Ta$_2$AlC (tantalum aluminum carbide) (R3m), (11$\bar{2}$0) slab, film thickness 6.1 Å
functional: SevenNet-l3i5 (machine-learned potential)
specific surface energy: 2.23 J m⁻²

CoAu2Zn5 (I4/mmm), (100) surface, 7.9 Å film
functional: r2SCAN+rVV10
remark: doubtful: it includes the strain energy of another functional's geometry
specific surface energy: 1.47 J m⁻²